Simulation summary

Calculations on BiSbS3 (Immm) with r2SCAN yield an average DOS within approximately ±0.2 eV of the Fermi level of 0.214 states/eV per atom.

Calculations on NaAuCl₂ (Amm2, no. 38) with PET-OMAD-S (machine-learned potential) yield an atomic volume of 21.5 A^3/atom.

Calculations on Li4MgZnSiGeO8 (Pm) (at 6 GPa) with PBEsol yield an atomic volume of 9.9 A^3/atom.

Calculations on BaSrRu₂O₆ (Imm2, no. 44) with MACE-MPA-0 (machine-learned potential) (remark: without LO-TO splitting) yield a maximum zone-center phonon frequency (no LO-TO splitting) of 568 cm⁻¹.

Calculations on CaPbHf2O6 (Amm2) with SevenNet-0 (machine-learned potential) yield a Voigt–Reuss–Hill shear modulus of 63.01 GPa, a Young's modulus (Voigt–Reuss–Hill average) of 161.7 GPa, a Voigt-Reuss-Hill Poisson ratio ν_VRH of 0.283, a longitudinal sound velocity v_l (polycrystalline) of 4.993 km/s, an isotropic aggregate V_S of 2.746 km/s and a θ_D from elastic constants of 378.9 K.

With PBEsol, we obtain for Ti₂TaVC₄ (C2/m, no. 12) an average DOS within approximately ±0.2 eV of the Fermi level of 0.368 states/eV per atom.

With PBE, we obtain for GeSi₂ (I4̄m2, no. 119) a θ_D from elastic constants of 497.6 K.

With GFN1-xTB (tight binding), we obtain for AgCuHgI₄ (P222, no. 16) (+2.4% biaxial strain in the (100) plane) a strain-induced change in total energy of 2.977 meV/atom and a ⟨σ_∥⟩ (tension positive) of 0.546 GPa.